First-principles data

Formula, System, Functional, Remark, Bader atomic charge q(C) in the electronic ground state [e], "Bader charge on core-ionised C, counting the hole's positive charge [e]", "ΔN_Bader of the adsorbate (core-hole state minus ground state, overestimates charge transfer)"
"dehydrated amorphous SiO2 with strained, exposed Si sites and 1.4 free OH/nm²", "C atom (bonded to 3 H and C; 1.8 Å below the adsorbate-free surface's top heavy atom) of intact adsorbed Hf(MeCp)2Me(OMe), at a coverage of 0.69/nm²", r2SCAN on r2SCAN+rVV10 geometries, "one small patch, and a learned potential made the glass; the surface is metastable, as it has a lower form", 0.00, -1.13, 0.06